First-principles data

When Ba₂CaNAs (space group No. 123) is calculated with r²SCAN, the heat of formation is -1.01 eV/atom.

We ran r²SCAN on CH7N7O4 (space group Pc) (remark: doubtful) and found that its electron band mass is 6.61 m0.